crystal, functional, remark, enthalpy change of the reaction at 298 K [kJ/mol]
gas-phase protolysis Hf(N(CH3)2)3Cp + N2H4 → Hf(N(CH3)2)2(NH2NH)Cp + HN(CH3)2, PBE0-D3(BJ)//ωB97X-D3(BJ), the same calculation in ωB97M-V missed its lab check on transition metals' reaction enthalpies, -22.1
the gas-phase abstraction Al(CH3)3 + Br → Al(CH2)(CH3)2 + HBr, r2SCAN-D4//ωB97X-D3(BJ), -, 29.0
protonolysis reaction SiF4(g) + CH3CH(CH3)OH(g) → SiF3OCH(CH3)2(g) + HF(g), CCSD(T)//ωB97X-D3(BJ), -, 26.7
exchange reaction RhCl3(g) + Ga(CH3)3(g) → Rh(CH3)Cl2(g) + Ga(CH3)2Cl(g), PBE0-D3(BJ)//ωB97X-D3(BJ), not checked against measurements; a ground state's spin is unsure, -147.8
vapor-phase conversion of B(CH3)3 and CH3 into B(CH2)(CH3)2 and CH4 by an abstraction mechanism, CCSD(T)//ωB97X-D3(BJ), -, -35.9
"protolysis of V(N(CH3)2)4 by N2H4 in the gas phase, giving V(N(CH3)2)3(NH2NH) and HN(CH3)2", r2SCAN-D4//ωB97X-D3(BJ), the same calculation in ωB97M-V missed its lab check on transition metals' reaction enthalpies, 0.7
the gas-phase protolysis Mo(CH3O)Cl3 + CH3OH → Mo(CH3O)2Cl2 + HCl, PW6B95-D3(BJ)//ωB97X-D3(BJ), the same calculation in ωB97M-V missed its lab check on transition metals' reaction enthalpies, 15.8
the gas-phase abstraction Ti(CH3)2Cp2 + O → Ti(CH2)(CH3)Cp2 + OH, r2SCAN-D4//ωB97X-D3(BJ), the same calculation in ωB97M-V missed its lab check on transition metals' reaction enthalpies, -49.8
the gas-phase protolysis TaBr2F3 + HF → TaBrF4 + HBr, PW6B95-D3(BJ)//ωB97X-D3(BJ), the same calculation in ωB97M-V missed its lab check on transition metals' reaction enthalpies, -29.8
vapor-phase conversion of Si(CH3)4 and CF3 into Si(CH2)(CH3)3 and CHF3 by an abstraction mechanism, PW6B95-D3(BJ)//ωB97X-D3(BJ), -, -13.7
protonolysis reaction ZrF4 + HN(CH3)2 → Zr(N(CH3)2)F3 + HF in the gas phase, CCSD(T)//ωB97X-D3(BJ), the same calculation in ωB97M-V missed its lab check on transition metals' reaction enthalpies, 92.7
the gas-phase ligand exchange SiBr4 + TiCl4 → SiBr3Cl + TiBrCl3, PBE0-D3(BJ)//ωB97X-D3(BJ), not checked against measurements, -5.3